Computed values

Crystal & Symmetry & Case & Theory & Remark & Result \\
\hline
ZrTi$_2$N & Cmmm & (041) surface & r2SCAN & - & surface energy 2.3 J/m2 \\
BaCa$_2$UN$_4$ & Fmm2 & - & r2SCAN & - & net moment 0.0 μB/atom \\
In2V2O7 & C2/m & - & Boltzmann equation in r2SCAN+U & - & share of the lattice thermal conductivity that is tunnelling between modes at 300 K by the Boltzmann equation in r2SCAN+U 11.00 %; mean width of the phonons, as a share of their frequency, at 300 K by the Boltzmann equation in r2SCAN+U 3.70 % \\
PrRu2SiC & Cmcm & - & r2SCAN & 4f moments left out & net moment 0.0 μB/atom \\
BaIn$_4$Te$_7$ & Pc & - & r2SCAN+rVV10 & - & bulk modulus 22 GPa \\
BaMg$_2$O$_3$ & Immm & temperature: 900, carriers: electrons, doping: 19 & r2SCAN & - & mobility of electrons at 900 K by AMSET along the second-best axis 3 cm²/(V s); share of polar phonons in the pure crystal's scattering of electrons at 900 K 100 %; rate at which polar phonons scatter electrons in the pure crystal at 900 K 791.6 per ps; mobility with 10¹⁹ electrons per cm³ at 900 K by AMSET 3 cm²/(V s); conductivity with 10¹⁹ electrons per cm³ at 900 K by AMSET 5 S/cm; peak power factor with electrons at 900 K by AMSET along the best axis 5.2 μW/(cm K²) \\
Zn2GeSe4 & I-42m & (101) surface & r2SCAN & - & surface energy 0.3 J/m2 \\
CaGeSe2 & R-3m & - & r2SCAN+rVV10 & - & net moment 0.0 μB/atom \\